Within PBEsol, a substitutional Pd impurity at the Au site (2-fold site) in Au2 P3 (No. 12) (on 1 of 12 sublattice sites) is found to have a substitution energy of -0.25 eV.
A substitutional N impurity at the C site (next to 1 Nb and 3 Si) in C3 Nb1 Si2 (No. 156) (on 1 of 12 sublattice sites) was studied in r2SCAN, where its substitution energy equals -1.59 eV.
Within PBE, a substitutional Ga impurity at the Zn site (site 1 of 3) in Mg1 O4 Zn3 (No. 156) (on 1 of 12 sublattice sites) is found to have a substitution energy of -0.13 eV.
A substitutional Mg impurity at the Ti site in C2 Hf1 Ti1 (No. 166) (on 1 of 7 sublattice sites) was studied in PBE, where its substitution energy equals 4.39 eV.
A substitutional O impurity at the C site in C2 N3 Ti5 (No. 12) (on 1 of 6 sublattice sites) was studied in PBE, where its substitution energy equals -3.41 eV.
Within PET-OMat-S+D3(BJ) (machine-learned potential), Si substituting for Al in Cu2GaAlS4 (I-4) (1 in 4) is found to have a substitution energy of 2.14 eV.
A substitutional Se impurity at the S site (site 3 of 6) in Pd1 S6 W1 Zr1 (No. 8) (on 1 of 18 sublattice sites) was studied in MACE-MPA-0 (machine-learned potential) (remark: doubtful: it includes the strain energy of another functional's geometry), where its substitution energy equals 0.18 eV.
Within MACE-MPA-0 (machine-learned potential), a substitutional Cd impurity at the Ga site in chalcopyrite CuGaSe$_{2}$ (on 1 of 8 sublattice sites) is found to have a substitution energy of 0.39 eV.